With r2SCAN, we obtain for a regular Ge-Ge bond with added NH near the interface of nitrided GeO2 on Ge(001) (distance from interface 2 into the Ge: 1.1 Å) (remark: one site in one model; the defect moves or rebonds away from this site; this method missed its lab check) a r(N-H) at charge 0 of 1.024 Å, a harmonic N-H stretch wavenumber, charge state 0 of 3271 cm-1, an anharmonic N-H stretch LVM frequency, charge state 0 of 3021 cm-1, a harmonic vibrational frequency of the N-D stretch, charge 0 of 2390 cm-1 and an anharmonic N-D stretching frequency, charge state 0 of 2258 cm-1. Calculations on P on Si's site with added H near the interface of nitrided SiO2 on 4H-SiC(11-20) (2.2 Å from interface 1, 4H-SiC side) with r2SCAN (remark: one site in one model; its depth differs with its charge; this method missed its lab check) yield a r(N-H) at charge +2 of 1.031 Å, a harmonic N-H stretch wavenumber, charge state +2 of 3298 cm-1, an anharmonic N-H stretch LVM frequency, charge state +2 of 3137 cm-1, a harmonic vibrational frequency of the N-D stretch, charge +2 of 2410 cm-1 and an anharmonic N-D stretching frequency, charge state +2 of 2323 cm-1.